Calculated properties

C10H4I2 (P21/c) was studied in r²SCAN+rVV10, where its conduction-band effective mass equals 2.30 mₑ.